crystal & system & theory & remark & C_Q(¹⁷O) [MHz] & η (EFG) \\
\hline
amorphous gallium-zinc oxide (2:1 Ga:Zn) & O atom (bonded to 2 Ga and 1 Zn; 2.92 Å from the defect) at an O vacancy holding two H (charge 0; as two H on metals; the missing O was bonded to 2 Ga and 2 Zn; nearest metals Ga at 2.2 Å, Ga at 2.4 Å, Zn at 2.5 Å, Zn at 2.6 Å and Ga at 3.6 Å) & r2SCAN & such values missed their lab check; a learned potential made the glass & 3.45 & 0.23 \\
amorphous In-Ga-Zn-O (In:Ga:Zn = 2:3:1) & O atom (bonded to 1 In and 2 Ga; 2.30 Å from the defect) at interstitial H (charge +1; as a hydroxyl; nearest metals Ga at 2.4 Å, In at 2.5 Å, Ga at 2.5 Å, Ga at 2.8 Å and Ga at 3.0 Å) & r2SCAN & such values missed their lab check; a learned potential made the glass; includes a lasting rearrangement of the glass & 5.37 & 0.35 \\